Computed values

C₁₂H₁₃BrO₂ (space group C2) by r2SCAN+rVV10 -> electron m* (∥ b) 1.8 m_e, a-axis electron effective mass 2.8 m_e